Calculated properties

Cd(C₃H₂O₄)(OH)(H₂O)₄⁻ (aq), octahedral, singlet, ligand bound by 1 carboxyl O; ligand, in any protonation state: malonate by B3LYP-D4/C-PCM with 12 explicit outer waters -> Cd–O(ligand carboxyl) bond distance (mean) 2.353 Å, mean cadmium–oxygen distance for coordinated OH⁻ 2.208 Å, average Cd–Ow bond distance 2.389 Å, total number of HBs donated to the outer solvating waters 7, nHB accepted from outer-shell waters 10